Within harmonic transition-state theory on RPBE//rev-vdW-DF2, the formation of Ir(CH3C(O)CC(CH3)O)(acac)2* + OH* from Ir(acac)3* + O* over Ir(111) (acac: acetylacetonate) (remark: the barrier may be far too high, as the path may not begin at the reactant's lowest pose) is found to have a log10 k_fwd (s⁻¹ per site, unit coverages) at 200 °C of 2.3, a log10 k_fwd (s⁻¹ per site, unit coverages) at 300 °C of 4.3, a log10 k_fwd (s⁻¹ per site, unit coverages) at 400 °C of 5.7 and a log10 of the reverse rate constant in s⁻¹ at 300 °C, per site at unit coverages of 6.4.